{"compound": "ZnIn2S2TeSe", "space_group": "P1", "method": "SevenNet-l3i5 (machine-learned potential)", "remark": "without LO-TO splitting", "maximum zone-center phonon frequency (no LO-TO splitting) [cm-1]": 285}
{"compound": "8H-silicon carbide", "space_group": "No. 186", "system": "+3.6% [11-20]/[1-100] shear strain", "observed": "unstrained SiC (phase not stated): refractive index 2.57 (at 2000 nm, 298 K)", "method": "GW (G0W0 from HSE06)", "onset of the high-absorption region (α ≥ 10/μm) [eV]": 5.751, "optical reflectance for 589 nm light [%]": 18.83, "index of refraction at 589 nm": 2.533, "imaginary refractive index (589 nm)": 0.000, "index of refraction at 193 nm": 3.674, "imaginary refractive index (193 nm)": 0.494}